DFT results

crystal & space group & system & method & computed band gap [eV] \\
\hline
AlGaIn₂N₄ & I4̄ & - & mBJ & 2.0 \\
AuCuIn & Imma & - & rVV10 & 0.0 \\
dreyerite (bismuth orthovanadate) & - & +1.6% [100] uniaxial strain & DFT-HSE06 & 3.9 \\
RuTi₂ & I4/mmm & - & SCAN & 0.0 \\
Al₂Ga₂S₇Sr₂Te & Cm & uniaxial strain ∥ [100]: +2.4%, transverse dimensions constant & r²SCAN0 & 4.7 \\
Al₃Ga₂IrSc₃ & P6̄2m & - & DFT-HSE06 & 0.0 \\
InTaO4 & C2/m & +0.75% uniaxial strain along [010] & DFT-PBEsol & 3.4 \\
As₃B₅N₂ & R3m & at 3 GPa & DFT-PBEsol & 0.0 \\
AgTaTiW & P4mm & - & DFT-r2SCAN & 0.0 \\
CaInICl2 & Cmc21 & - & GW (G₀W₀@HSE06) & 4.7 \\
BiO₃Sb & Pna2₁ & - & DFT-PBEsol & 2.2 \\
γ-germanium(IV) nitride & - & uniaxial strain ∥ [001]: +2%, transverse dimensions constant & GW (G₀W₀@HSE06) & 3.4 \\
ordered Hf₀.₅Zr₁.₅O & C2/m & - & DFT-PBEsol & 0.0 \\
AgCuFr₂Se₄Ti & C222 & same cell size and shape as Fr₂CuAgTiTe₄ & DFT-HSE06 & 2.1 \\
Al₂GaTi₃ & Cmmm & - & DFT-r2SCAN & 0.0 \\
Pb3CdSSe3 & Imm2 & - & HSE12 & 1.5 \\